Simulation summary

Au1 Ni2 Pb1 [Fm-3m, #225]
functional: PET-OMAD-S (machine-learned potential)
shear modulus (Hill average): 30.37 GPa
Young's modulus (Hill average): 85.26 GPa
elastic constant C11: 163.5 GPa
elastic constant C12: 139.9 GPa
elastic constant C44: 56.08 GPa
Poisson's ratio (Hill average): 0.404